Calculated properties

At the RPBE level, a substitutional Ru impurity at the Co site in epsilon-cobalt monosilicide (remark: not checked against measurements) shows an isotropic elastic dipole (positive for lattice expansion) of 7.4 eV.
According to DD-r2SCAN, P on Si's site in zinc-blende SiGe (space group F-43m) (an ordered alloy, in its lowest form at each charge) (remark: the same atoms are lower as another defect; not checked against measurements) has a one third of the trace of the isotropic elastic dipole tensor, Tr(P)/3, in the +1 charge state with the Fermi energy at the valence-band edge (positive if the defect expands the lattice) of -0.4 eV.
According to DD-r2SCAN, B on Si's site in diamond cubic Si (space group Fd-3m) (in its lowest form at each charge) has a one third of the trace of the isotropic elastic dipole tensor, Tr(P)/3, in the -1 charge state with the Fermi energy at the valence-band edge (positive if the defect expands the lattice) of -11.1 eV.
At the RPBE level, Ge on Ni's site in NiSi2 (space group Fm-3m) (remark: not checked against measurements) shows an isotropic elastic dipole (positive for lattice expansion) of 13.7 eV.
At the RPBE level, a substitutional Mg impurity at the Zr site in rock salt zirconium(III) nitride (space group Fm-3m) (remark: not checked against measurements) shows an isotropic elastic dipole (positive for lattice expansion) of -3.7 eV.
According to DFT (PBEsol), a substitutional Sb impurity at the Ti site in rock salt titanium(IV) carbide (remark: not checked against measurements) has an isotropic elastic dipole (positive for lattice expansion) of 10.1 eV.
At the DFT (PBEsol) level, an Al vacancy in B2 nickel monoaluminide (space group Pm-3m) (remark: not checked against measurements) shows an isotropic elastic dipole (positive for lattice expansion) of -6.2 eV.
According to HSE06 hybrid DFT, Cu on Ga's site next to interstitial H in zinc-blende GaAs (space group F-43m) (in its lowest form at each charge) has a one third of the trace of the isotropic elastic dipole tensor, Tr(P)/3, in the -1 charge state with the Fermi energy at the valence-band edge (positive if the defect expands the lattice) of 2.7 eV.
According to r2SCAN meta-GGA, Y on Au's site in Au (space group Fm-3m) (remark: the same calculation in PBEsol missed its lab check) has an isotropic elastic dipole (positive for lattice expansion) of 8.1 eV.
At the HSE06 hybrid DFT level, a Li interstitial in beta-carborundum (at the global minimum of its migration energy profile) (remark: not checked against measurements) shows a one third of the trace of the isotropic elastic dipole tensor, Tr(P)/3, in the +1 charge state with the Fermi energy at the valence-band edge (positive if the defect expands the lattice) of 6.7 eV.
At the r2SCAN meta-GGA level, Li on Sc's site in L12 Al3Sc (space group Pm-3m) (remark: not checked against measurements) shows an isotropic elastic dipole (positive for lattice expansion) of -1.5 eV.
At the HSE06 hybrid DFT level, B on Ge's site in diamond-cubic Ge (space group Fd-3m) (in its lowest form at each charge) shows a one third of the trace of the isotropic elastic dipole tensor, Tr(P)/3, in the -1 charge state with the Fermi energy at the valence-band edge (positive if the defect expands the lattice) of -10.3 eV.